DFT results

We ran r2SCAN+rVV10 on a surface Ta atom (bonded to 10 Ta, and to Cl and Hf of the adsorbate; 0.1 Å above the adsorbate-free surface's top heavy atom) beside the adsorbed product of the step HfCl4 → HfCl3* + Cl* on bare Ta(110) surface (adsorbate coverage of 0.81 per nm²) (remark: the product may have lower forms) and found that its shortest bond length Ta-Ta is 2.80 Å, its longest bond length Ta-Ta is 3.30 Å, its bond length Ta-Cl (to the adsorbate) is 2.75 Å and its bond length Ta-Hf (to the adsorbate) is 3.03 Å.